{"compound": "W2MoSiC4", "space_group": "P3m1, #156", "method": "r2SCAN+SOC", "electronic density of states near the Fermi level (within about 0.4 eV) [states/eV per atom]": 0.479}
{"compound": "WPt6Zn", "space_group": "P4/mmm, #123", "method": "HSE", "electronic density of states near the Fermi level (within about 0.4 eV) [states/eV per atom]": 0.373}
{"compound": "V3MoO6", "space_group": "R3, #146", "system": "substitutional S impurity at the O site (site 2 of 2), 1 in every 24 substituted", "method": "DFT-LDA", "remark": "doubtful", "electronic density of states near the Fermi level (within about 0.4 eV) [states/eV per atom]": 0.645, "spin polarization around the Fermi energy [%]": 45.86, "total spin magnetic moment of the cell [μ_B]": 12.14, "largest local magnetic moment (spin contribution) [μ_B]": 1.378}
{"compound": "Zr6RhAl2", "space_group": "P-62m, #189", "system": "substitutional Hg impurity at the Al site, 1 in every 6 substituted", "method": "HSE", "electronic density of states near the Fermi level (within about 0.4 eV) [states/eV per atom]": 0.827}